DFT results

compound & space group & system & functional & remark & result \\
\hline
CdZn2S3 & P3m1 & +3% uniaxial strain along [11-20] & CHGNet 0.3.0 (machine-learned potential) & - & total energy per atom referenced to zero strain 2.631 meV per atom; σ (uniaxial, tension positive) 1.252 GPa \\
CsPbClBr2 & P4/mmm & -4.5% uniaxial strain along [100] & PET-OMAD-S (machine-learned potential) & - & total energy per atom referenced to zero strain 15.04 meV per atom; σ (uniaxial, tension positive) -2.967 GPa \\
trigonal tellurium & - & uniaxial strain ε = +3% along [1-100] & PBE+D3 & - & total energy per atom referenced to zero strain 2.069 meV per atom; σ (uniaxial, tension positive) 0.770 GPa \\
SnSi3C4 & P3m1 & +1.5% (0001) biaxial strain & PBE & - & total energy per atom referenced to zero strain 7.440 meV per atom; avg. in-plane stress (+ = tension) 6.575 GPa \\
Mg2Cd2Zn3O7 & R3m & -2.4% (0001) biaxial strain & SevenNet-0 (machine-learned potential) & - & total energy per atom referenced to zero strain 9.045 meV per atom; avg. in-plane stress (+ = tension) -4.530 GPa \\
Sr3ZrTiRuO9 & P3m1 & uniaxial strain ε = -2.4% along [0001] & MACE-MPA-0 (machine-learned potential) & - & total energy per atom referenced to zero strain 4.022 meV per atom; σ (uniaxial, tension positive) -4.113 GPa \\
CoPt2NiAl4 & Amm2 & +3% (001) biaxial strain & PET-OMat-S (machine-learned potential) & - & total energy per atom referenced to zero strain 16.91 meV per atom; avg. in-plane stress (+ = tension) 6.804 GPa \\
Cd3Zn5S8 & P3m1 & +2% uniaxial strain along [1-100] & r2SCAN & - & total energy per atom referenced to zero strain 1.818 meV per atom; σ (uniaxial, tension positive) 1.406 GPa \\
wurtzite gallium arsenide & P6_3mc & -1.2% (0001) biaxial strain & r2SCAN & - & total energy per atom referenced to zero strain 3.720 meV per atom; avg. in-plane stress (+ = tension) -2.232 GPa \\
LiAg7O4 & C2/m & +1.5% (100) biaxial strain & PBEsol & - & total energy per atom referenced to zero strain 0.689 meV per atom; avg. in-plane stress (+ = tension) 0.506 GPa \\
Te2V2O9 & Fdd2 & +3% biaxial strain in the (001) plane & PBEsol & - & total energy per atom referenced to zero strain 3.768 meV per atom; avg. in-plane stress (+ = tension) 1.812 GPa \\
CdZn7S6Te2 & P3m1 & ε_biax = +1.5% in the (11-20) plane, all other strains zero & Stillinger-Weber (force field) & - & total energy per atom referenced to zero strain 6.474 meV per atom; avg. in-plane stress (+ = tension) 2.881 GPa \\
Ag5CuSn2 & Pmm2 & -4.5% axial strain along [100] at fixed cross-section & PBEsol & doubtful & total energy per atom referenced to zero strain 20.04 meV per atom \\
Pt3NiGe2Si2 & Pm & +0.8% (010) biaxial strain & SevenNet-0 (machine-learned potential) & - & total energy per atom referenced to zero strain 0.465 meV per atom; avg. in-plane stress (+ = tension) 0.627 GPa \\
ZnCd3Te4 & P-43m & uniaxial strain ε = -1.2% along [110] & bond-order (force field) & - & total energy per atom referenced to zero strain 0.730 meV per atom; σ (uniaxial, tension positive) -0.618 GPa \\
W2MoN3 & Amm2 & -1% (001) biaxial strain & MACE-MPA-0 (machine-learned potential) & - & total energy per atom referenced to zero strain 5.297 meV per atom; avg. in-plane stress (+ = tension) -8.752 GPa \\
ZrSiO4 & Imm2 & +2.4% shear strain between [100] and [001] & PBE & - & total energy per atom referenced to zero strain 0.723 meV per atom; shear stress 0.422 GPa \\
monoclinic GaAlO3 & - & +2.4% (010) biaxial strain & RPBE & - & total energy per atom referenced to zero strain 12.13 meV per atom; avg. in-plane stress (+ = tension) 7.311 GPa \\
Zn2STe & P3m1 & uniaxial strain ε = -1.5% along [1-100] & PBEsol & - & total energy per atom referenced to zero strain 1.519 meV per atom; σ (uniaxial, tension positive) -1.110 GPa \\
ScTaN2 & P6_3/mmc & under +1.5% shear between [0001] and [1-100] & PET-OMat-S (machine-learned potential) & - & total energy per atom referenced to zero strain 1.503 meV per atom; shear stress 2.906 GPa \\
ZrNbN2 & P4/mmm & uniaxial strain ε = +1.5% along [100] & PET-MAD-S 1.6 (machine-learned potential) & - & total energy per atom referenced to zero strain 1.813 meV per atom; σ (uniaxial, tension positive) 3.265 GPa \\
GaAlB2N4 & Cm & -2% (100) biaxial strain & MACE-MPA-0 (machine-learned potential) & - & total energy per atom referenced to zero strain 10.62 meV per atom; avg. in-plane stress (+ = tension) -10.43 GPa \\
CsKTeCl6 & F-43m & +2% uniaxial strain along [110] & PBE & - & total energy per atom referenced to zero strain 0.066 meV per atom; σ (uniaxial, tension positive) 0.225 GPa \\
Cu3Sn & P6_3/mmc & uniaxial strain ε = +1.5% along [1-100] & r2SCAN & doubtful: the k-mesh, or the interpolation on it, may be too coarse & total energy per atom referenced to zero strain 0.481 meV per atom \\